Calculated properties

At the DFT-LDA level, a neutral native Mg interstitial (Mg<sub>i</sub>) in monoclinic CaMg<sub>8</sub>Al<sub>4</sub> (C2/m, #12) (26 atoms/cell) shows a DOS within ~0.4 eV of E<sub>F</sub> of 0.374 states/eV per atom.
According to PET-OMat-S (machine-learned potential), the (110) surface plane of orthorhombic copper indium sulfide (Pnma, #62) (9.2-Å-thick slab) has a surface energy per unit area of 0.3 J/m².
At the DFT-LDA level, an Al-for-Ge substitution (AlGe) (site 1 of 2) in tetragonal Y<sub>8</sub>Ge<sub>5</sub>Sn (I-4, #82) (20% Al substitution) shows a DOS within ~0.4 eV of E<sub>F</sub> of 0.588 states/eV per atom.
At the HSEsol level, the (010) surface plane of monoclinic LaYFe<sub>2</sub>CGe<sub>2</sub> (Cm, #8) (8.0-Å-thick slab) (remark: doubtful) shows a WF of 3.8 eV.
According to PET-OMat-S (machine-learned potential), a neutral Pd-on-La antisite (PdLa) in trigonal BaLaPd<sub>2</sub>Sb<sub>2</sub> (P-3m1, #164) (24-atom supercell, referenced to the pure elements) has a defect formation enthalpy ΔH<sub>f</sub> of 3.9 eV.
At the r2SCAN meta-GGA level, a neutral native Mn interstitial (Mn<sub>i</sub>) in rhombohedral Na<sub>2</sub>CdMnCl<sub>6</sub> (R3, #146) (30 atoms/cell) shows a calculated largest eigenvalue gap in the neighborhood of the Fermi level of 1.032 eV and a calculated gap between the highest occupied and lowest unoccupied levels of 1.032 eV.
At the optB88-vdW level, the (001) surface of Co3Ni (Pmmn) (12.8 Å film) (remark: doubtful: it includes the strain energy of another functional's geometry) shows a surface energy per unit area of 2.7 J/m².
According to HSE06 hybrid DFT, a Bi-for-Pb substitution (BiPb) (site 2 of 2) in monoclinic Pb<sub>4</sub>CdTe<sub>5</sub> (C2/m, #12) (1 of 12 replaced) (remark: doubtful: the k-mesh, or the interpolation on it, may be too coarse) has a calculated largest eigenvalue gap in the neighborhood of the Fermi level of 0.620 eV.